Q: What does PBEsol on HSE06 geometries give for a fluorine–titanium defect pair (FO–TiHf) in HfO$_{2}$ (hafnium oxide) (Pca2$_{1}$) (charge +2, spin 1/2, on the O site with 3 Hf at a mean 2.10 Å, about C1 symmetry, nucleus: O with 1 Ti at 2.10 Å, 2 Hf at 2.16 to 2.33 Å and 1 O at 2.23 Å, with the most spin) (remark: the electron may be partly the host's own)?
A: The isotropic ¹⁷O hyperfine coupling a is -38.0 MHz, the axial ¹⁷O hyperfine coupling b (A∥ = a + 2b) is -74.8 MHz, the quadrupole coupling eQVzz/h of ¹⁷O is -6.28 MHz and the net spin on the atom (in its Voronoi cell) is 0.490 electrons.